Calculated properties

We ran rev-vdW-DF2 on the reaction O2* → 2 O* on Ru(10-15) precovered with 1.2 dmbd per nm² (1.69 nm² cell, dmbd: 2,3-dimethylbutadiene) and found that its O–O separation in the transition state of the bond undergoing scission is 1.54 angstrom, its abs(ν_imag) at the TS, rigid slab is 408 1/cm, its net atomic Bader charges summed over the adsorbate in the transition state is -0.91 e and its zero-point energy correction to the forward activation energy is -0.03 eV.
When H2O2* → 2 OH* over rhodium(111) bearing 1.9 (EtCp) per nm² (in-plane cell area 1.57 nm²) is calculated with rev-vdW-DF2, the O–O separation in the transition state of the bond undergoing scission is 1.61 angstrom, the abs(ν_imag) at the TS, rigid slab is 342 1/cm, the net atomic Bader charges summed over the adsorbate in the transition state is -0.20 e and the zero-point energy correction to the forward activation energy is -0.03 eV.